Q: What does EV93 give for the (010) face of Sr6SeTe5 in C2/m, #12 (film thickness 6.9 Å)?
A: The theoretical smallest direct gap is 1.239 eV.

Q: What does HSE06 give for As substituting for N in PdCu3N in Pm-3m (1 in 7)?
A: The substitution energy is 0.3 eV.